MACE-MPA-0 (machine-learned potential) run on HfSeTe, ultrathin sheet, +0.75% biaxial strain in its plane finished: wavenumber of the lowest-lying optical phonon at the Brillouin zone centre (negative if imaginary) = 98.63 cm⁻¹
r2SCAN meta-GGA run on orthorhombic MgSiN₂ (space group Pna2₁), +2.4% uniaxial strain along [010] finished: wavenumber of the lowest-lying optical phonon at the Brillouin zone centre (negative if imaginary) = 224.5 cm⁻¹
GGA-PBEsol run on GeBiSbTe₄, ultrathin sheet finished: wavenumber of the lowest-lying optical phonon at the Brillouin zone centre (negative if imaginary) = 34.27 cm⁻¹
DFT-LDA run on α-SnO (space group P4/nmm), +1.6% biaxial strain in the (100) plane finished: wavenumber of the lowest-lying optical phonon at the Brillouin zone centre (negative if imaginary) = 111.8 cm⁻¹
optB88-vdW run on ScYAlN₃ (space group P3m1) finished: wavenumber of the lowest-lying optical phonon at the Brillouin zone centre (negative if imaginary) = 142.5 cm⁻¹
PBE+D3(BJ) run on BiNbC₂ (space group R3m) finished: wavenumber of the lowest-lying optical phonon at the Brillouin zone centre (negative if imaginary) = 65.66 cm⁻¹
GGA-PBE run on CsCl-type ScAl, +3% biaxial strain in the (111) plane finished: wavenumber of the lowest-lying optical phonon at the Brillouin zone centre (negative if imaginary) = 250.2 cm⁻¹
GGA-PBEsol run on ZnGeCl₆, ultrathin sheet finished: wavenumber of the lowest-lying optical phonon at the Brillouin zone centre (negative if imaginary) = 90.27 cm⁻¹
r2SCAN meta-GGA run on hcp Al (space group P6₃/mmc), +1% biaxial strain in the (0001) plane finished: wavenumber of the lowest-lying optical phonon at the Brillouin zone centre (negative if imaginary) = 162.5 cm⁻¹
PET-OMat-S (machine-learned potential) run on AgCuNiIn (space group F4̄3m) finished: wavenumber of the lowest-lying optical phonon at the Brillouin zone centre (negative if imaginary) = 115.0 cm⁻¹
MACE-MPA-0+D3(BJ) (machine-learned potential) run on TaFeSb (space group F4̄3m), on the lattice of VFeSb finished: wavenumber of the lowest-lying optical phonon at the Brillouin zone centre (negative if imaginary) = 187.5 cm⁻¹
SevenNet-l3i5 (machine-learned potential) run on KLaZr₂O₆ (space group Amm2) finished: wavenumber of the lowest-lying optical phonon at the Brillouin zone centre (negative if imaginary) = -34.91 cm⁻¹
EAM (force field) run on TaW₂Co₂ (space group I4/mmm) finished: wavenumber of the lowest-lying optical phonon at the Brillouin zone centre (negative if imaginary) = 103.0 cm⁻¹
MACE-MPA-0 (machine-learned potential) run on Nb2Ti2CN (space group Pm) finished: wavenumber of the lowest-lying optical phonon at the Brillouin zone centre (negative if imaginary) = 110.7 cm⁻¹
EAM (force field) run on Fe₂PtNi (space group Cmmm) finished: wavenumber of the lowest-lying optical phonon at the Brillouin zone centre (negative if imaginary) = 89.52 cm⁻¹
SevenNet-0 (machine-learned potential) run on SnGeSi2O8 (space group C2) finished: wavenumber of the lowest-lying optical phonon at the Brillouin zone centre (negative if imaginary) = 61.24 cm⁻¹
r2SCAN meta-GGA run on hexagonal close-packed Cd finished: wavenumber of the lowest-lying optical phonon at the Brillouin zone centre (negative if imaginary) = 36.46 cm⁻¹
MACE-MPA-0 (machine-learned potential) run on nickeline (NiAs) (space group P6₃/mmc), -2% biaxial strain in the (0001) plane finished: wavenumber of the lowest-lying optical phonon at the Brillouin zone centre (negative if imaginary) = 105.9 cm⁻¹
PBE+D3(BJ) run on CuPt-ordered In2PAs (space group R3m), +1% uniaxial strain along [0001] finished: wavenumber of the lowest-lying optical phonon at the Brillouin zone centre (negative if imaginary) = 43.87 cm⁻¹
GGA-PBE run on NiCuAl₂ (space group P6̄m2) finished: wavenumber of the lowest-lying optical phonon at the Brillouin zone centre (negative if imaginary) = 110.5 cm⁻¹
GGA-PBE run on C11b TaNi₂, +2.25% biaxial strain in the (100) plane, other dimensions held finished: wavenumber of the lowest-lying optical phonon at the Brillouin zone centre (negative if imaginary) = 154.3 cm⁻¹
MACE-MPA-0 (machine-learned potential) run on InScO₃ (space group C2/m) finished: wavenumber of the lowest-lying optical phonon at the Brillouin zone centre (negative if imaginary) = 46.27 cm⁻¹
PET-MAD-S 1.6 (machine-learned potential) run on GeSn₂N₄ (space group I4̄2d) finished: wavenumber of the lowest-lying optical phonon at the Brillouin zone centre (negative if imaginary) = 89.63 cm⁻¹
Stillinger-Weber (force field) run on HgZn₃S₂Se₂ (space group Pmm2) finished: wavenumber of the lowest-lying optical phonon at the Brillouin zone centre (negative if imaginary) = 63.14 cm⁻¹